Q: What does HSE06+D3(BJ) give for the $\mathrm{As_{S}}$ defect in 2H-niobium disulfide in P6$_{3}$/mmc, No. 194 (1 out of 16) (remark: doubtful: the cells may differ in a second way, such as a distortion that only some of them made, so their differences needn't come from the stated change)?
A: The electronic density of states near the Fermi level (within about 0.4 eV) is 0.446 states/eV per atom.

Q: What does r2SCAN give for NiCuLaGe$_{2}$ in P4/nmm, No. 129?
A: The lattice constant a is 4.217 Å, the cell parameter along the c axis is 9.851 Å, the crystal density is 7.703 g/cm3, the mean nearest-neighbour distance is 2.584 Å and the shortest nearest-neighbor distance is 2.405 Å.

Task: estimate the r2SCAN result for the InAu$_{2}$La$_{3}$Mg$_{3}$(10$\bar{1}$0) surface in P$\bar{6}$2m, No. 189 (19.6-Å-thick slab).
Answer: mean nearest-neighbour distance 2.985 Å, separation of the film's two opposite outermost atomic planes 18.73 Å and shortest nearest-neighbor distance 2.767 Å

Task: estimate the PBEsol result for Al substituting for Nb (7-fold site) in Nb5Te4 in I4/m (10% Al).
Answer: electronic density of states near the Fermi level (within about 0.4 eV) 0.484 states/eV per atom

Q: What does PBEsol give for D022 NbAl3 in I4/mmm?
A: The electronic density of states near the Fermi level (within about 0.4 eV) is 0.171 states/eV per atom.

Task: estimate the PBEsol result for FrAg2CuTe2 in C2/m.
Answer: m$_{e}$* 0.35 m_0

Q: What does HSE06+D3(BJ) give for the $\mathrm{Br_{S}}$ defect (site 1 of 4) in ordered Hf$_{0.5}$Zr$_{0.5}$NbS$_{4}$ in C2/m, No. 12 (1 out of 16)?
A: The electronic density of states near the Fermi level (within about 0.4 eV) is 0.179 states/eV per atom.

Q: What does r2SCAN give for GeSiO4 in Pc?
A: The mean Ge–neighbor distance (4 nearest neighbors) is 1.743 Å.

Task: estimate the r2SCAN result for the $\mathrm{Pd_{Au}}$ defect in Sn$_{3}$AuBa in I4mm, No. 107 (1 out of 5).
Answer: lattice constant a 5.021 Å, cell parameter along the c axis 11.24 Å, average distance from the dopant site to its 5 nearest neighbors 2.694 Å and volume change per atom -1.044 %

Task: estimate the r2SCAN result for Ta$_{3}$Ti$_{3}$GeSi$_{2}$ in P$\bar{6}$2m, No. 189.
Answer: calculated energy band gap 0.00 eV

Task: estimate the HSE12s result for Cs2KInCl6 in Fm-3m.
Answer: calculated maximum gap around the Fermi energy 5.294 eV and calculated ε(lowest unoccupied) − ε(highest occupied) 5.294 eV

Task: estimate the PBEsol result for the $\mathrm{V_{N}}^{0}$ defect in ZnTi$_{3}$N$_{2}$ in P6$_{3}$/mmc, No. 194 (simulation box of 48 atoms).
Answer: electronic density of states near the Fermi level (within about 0.4 eV) 0.542 states/eV per atom